Calculated properties

formula	space group	system	method	remark	result
wurtzite GaN	P63mc	Cl on N's site	DD-RSH-CAM	-	nearest-neighbour Cl–Ga distance, charge state +2 2.34 Å; Cl off-site displacement, q = +2 0.06 Å
corundum-type gallia	-	interstitial Cl	DFT-HSE06	the guest may have taken a host atom's site	nearest-neighbour Cl–Ga distance, charge state -1 2.21 Å